formula  symmetry  functional  N(E) within ~0.4 eV of E_F [states/eV per atom]
trigonal NiPTe  P3m1  DFT (LDA)  0.495